Computed values

At the rev-vdW-DF2//r2SCAN+rVV10 level, the reaction 1/2 Cl2(g) → Cl(surface) on Ni(111) + 6.4 Cl/nm² (adsorbed on the bare surface) (0.62 nm² surface cell) (remark: r2SCAN+rVV10 missed its lab check; its electronic state is in doubt) shows a mean energy change of the reaction on going from zero to this coverage of -2.18 eV and a coverage-averaged reaction energy, 4.8 nm⁻² → this coverage of -2.17 eV. At the HSE06-D3(BJ)//r2SCAN+rVV10 level, the reaction C2F3O2* + H2 → CF3COOH + H* at a full inhibitor layer of CF3COOH (bound by CF3COOH + OH* → C2O2F3* + H2O; 0.7 per nm²) on methyl-functionalized amorphous SiO2 (model of SiOCH) with 2.8 Si-CH3/nm² and 1.4 OH/nm² (1.45 nm² supercell) (remark: r2SCAN+rVV10 missed its lab check on layers' densities and losses; one patch of a glass that a learned potential made; the slab may have a lower form) shows a reaction barrier from the adsorbed state of 1.85 eV, a saddle-point energy relative to the isolated reactants of 1.74 eV, a ΔE_rxn (separated reactants → adsorbed products) of 0.62 eV, a reaction energy to the fully separated products, referenced to the separated reactants of 0.96 eV and an energy of desorption of the volatile product of 0.34 eV. According to LAK on r2SCAN geometries, 4H-SiC (space group P6₃mc) in which Sn replaces 2.08% of the Si atoms (1.0×10²¹ cm⁻³) (r2SCAN cell dimensions of the dopant-free crystal, periodic neutral dopants, h site 4-fold coordinated by C, local point group 3m, spin-orbit effects excluded) (remark: not checked against measurements; another form is close in energy, and other methods may prefer it) has a number of mobile carriers per dopant in the bands of the host of 0.00. According to scalar-relativistic LDA, the S–Fe pair (neutral atoms, isolated) (spin treatment: unrestricted, state: lowest found) (remark: unlike r2SCAN's) has a net unpaired electron count at an internuclear distance of 1.1 Å of 2, a net unpaired electron count at an internuclear distance of 1.2 Å of 0.00, a net unpaired electron count at an internuclear distance of 1.3 Å of 0.00 and a net unpaired electron count at an internuclear distance of 1.4 Å of 2. At the ωB97M-V/SMD//B3LYP-D4 with no outer waters level, aqueous-phase [TaCl5(H2O)] (octahedral coordination, spin singlet) shows an IAO charge on Ta of 1.38 e, a mean partial charge per chlorine ligand in the intrinsic atomic orbital basis of -0.33 e, an intrinsic atomic orbital (IAO) charge of the aqua ligand of 0.25 e and an IAO charge on the most positive H of 0.462 e. At the optB88-vdW//rev-vdW-DF2 level, cyclo[C(CH3)CH2CH2CH2CH2CH](ads) on Mo(110) (remark: the same calculation in rev-vdW-DF2 missed its lab check on binding energies) shows a harmonic-oscillator adsorption free energy at 10 Pa, 200 °C of -0.11 eV, a harmonic-oscillator adsorption free energy at 10 Pa, 300 °C of 0.19 eV and a harmonic-oscillator adsorption free energy at 10 Pa, 400 °C of 0.48 eV. At the rev-vdW-DF2//r2SCAN+rVV10 level, the reaction BH3(g) + H* → BH2* + H2(g) (exchange with a surface group; the two bonds swap partners) at a surface Si atom at a step's edge on H-passivated Si(001)-(2×1) with nonrebonded SB step edges (4.73 nm² surface cell) (remark: not checked against measurements) shows an E_ads before reaction (negative = bound) of -0.79 eV, a reaction energy with both reactants and products at infinite separation of -0.14 eV, a reaction energy from separated reactants to adsorbed products, before desorption of -0.17 eV and an energy required to desorb the gaseous product of 0.04 eV. According to RPBE on rescaled PBEsol geometries, atomic chlorine adsorbed on the (111) surface of Ag (space group Fm-3m, cubic) (Cl at the terrace center, 2-fold coordinated to terrace Ag, on the unreconstructed stepped (557) surface with 14.1 Å wide terraces and A steps (close-packed, square microfacet), 1 Cl per 8.6 Å of step length) (remark: not checked against measurements) has a relative energy ΔE with respect to the most favorable terrace site of 0.06 eV. According to PBEsol on r2SCAN geometries, vacancy-mediated migration of Co in Ta (space group Im-3m, cubic) (substitutional on the Ta site, paired with V_Ta) has a magnetic moment of Co in the lowest-energy state of 0.0 μB. According to r2SCAN+rVV10, the reaction OctSH → C8H17S* + H* (by C-H scission; OctSH = 1-octanethiol) on bare Ru(0001) (1.57 nm² cell) (remark: this method missed its lab check on barriers; crowded by its periodic images) has a reaction barrier from the adsorbed state of 0.70 eV. According to r2SCAN, the Σ7 (21-30)[0001] symmetric tilt grain boundary in hcp Re (remark: this method missed its lab check) has an E_GB of 1.596 J/m^2 and an excess volume per unit area of 0.17 angstrom. According to PBE0-D3(BJ) on r2SCAN+rVV10 geometries, one Xe atom in amorphous hydrogenated silicon carbonitride (a-SiCN:H) containing 21 at.% hydrogen (Si46N32C26H28 model) (bottleneck ring of one model cell (6 Si, 3 C, 3 N), center-to-nearest-atom distance 1 Å in the undisturbed glass, minimum contact distance 2.07 Å (Xe···H)) (remark: not checked against measurements; the glass is a bond-switching model) has an activation energy for permeation, from the gas phase to the top of the easiest path through the glass of 6.86 eV and an E_a for diffusion (highest transition state on the easiest route through the glass vs. the most stable site) of 6.78 eV. At the ωB97M-V/SMD//B3LYP-D4 level, the cleavage of the Si–N bond of the silicon nitride cluster model SiF3-N(SiH3)2 by HCl in aqueous solution (extra explicit H2O: 3, etchant: 1 mol/L, preassociated, mechanism: associative, path: alternative to lowest found) (remark: this method missed its lab check; ωB97M-V's Si-N barriers are far below those from measured etch rates) shows a Gibbs free energy barrier at 25 °C (largest rise from the reactants or any preceding minimum) of 53.8 kJ/mol. At the HISS level, an N dangling bond (backed by three Ga) near the interface of SiO2 on the polar faces of GaN (1.0 Å into the GaN from interface 2, the N face, (000-1), of GaN against SiO2, total charge 0, reaction: N• + H2 → N-H + H) (remark: one path at one site in one model; the products have a lower arrangement; not checked against measurements) shows a final-state energy relative to the isolated neutral dangling bond and gas-phase H2 of 0.13 eV. At the RPBE level, the Σ31 (51-60) twin boundary in WC-type TaN (remark: not checked against measurements; a lower structure may exist) shows an E_GB of 2.169 J/m^2. According to HSE06+rVV10 on r2SCAN+rVV10 geometries, lone gold adatom on suspended monolayer 1H-MoTe2 with one oxygen dopant replacing an Te atom of the upper face (at its adsorption site for approach from above, sheet supercell of 63 atoms) has a highest occupied level relative to vacuum on the atom side of -5.02 eV and a lowest unoccupied eigenvalue aligned to the electrostatic vacuum potential on the atom's side of -4.19 eV.